According to r2SCAN+rVV10, the reaction O-SiH2(NHtBu)* + H2O2 → O-SiH(NHtBu)(OH)* + H2O (oxidant's insertion; following O-H* + SiH2(NHtBu)2 → O-SiH2(NHtBu)* + tBuNH2; the grafted Si is bonded to one O of the surface) on α-cristobalite SiO<sub>2</sub>(101) surface with 4.9 single silanol groups/nm² (in-plane supercell area of 1.63 nm²) has a vacuum-aligned highest occupied eigenvalue of the initial slab of -6.45 eV, a lowest unoccupied energy level of the starting slab with respect to vacuum of -1.18 eV and a change in outward dipole moment per cell from the initial surface to the transition state of 0.05 e Å.
At the r2SCAN+rVV10 level, the reaction N-H* + SiMe(OMe)3 → N-SiMe(OMe)2* + MeOH (first ligand exchange) on β-Si3N4(0001) with 6.0 NH2 and 6.0 NH per nm² (1.50 nm² cell) shows a vacuum-aligned highest occupied eigenvalue of the initial slab of -4.24 eV, a lowest unoccupied energy level of the starting slab with respect to vacuum of -0.54 eV and a change in outward dipole moment per cell from the initial surface to the transition state of -0.13 e Å.
According to r2SCAN+rVV10, the reaction O-H* + O-Zr(C5H5)(NMe2)2* → (O)2Zr(C5H5)(NMe2)* + HNMe2 (later ligand exchange; following O-H* + ZrCp(NMe2)3 → O-Zr(C5H5)(NMe2)2* + HNMe2; the grafted Zr is bonded to one O of the surface) on Si(100)-2×1 slab with one OH on every dimer atom on one side of the row and one H on every dimer atom on the other (in-plane supercell area of 1.18 nm²) (remark: its k-points omit Γ, so the gap may be too wide) has a vacuum-aligned highest occupied eigenvalue of the initial slab of -4.41 eV and a lowest unoccupied energy level of the starting slab with respect to vacuum of -2.88 eV.
According to r2SCAN+rVV10, the etch step (*Ge)GeH2Cl + HCl(g) → *GeH + GeH2Cl2(g) (HCl breaking the last Ge-Ge back bond) on slab of Ge(111) whose top-layer atoms are each capped with one H (simulation cell of 1.25 nm²) (remark: its k-points omit Γ, so the gap may be too wide) has a pre-reaction highest occupied energy level of the slab with respect to vacuum of -4.93 eV, a pre-reaction lowest unoccupied energy level of the slab with respect to vacuum of -3.44 eV and a slab HOMO energy vs. vacuum after reaction, with any gas-phase product removed of -4.69 eV.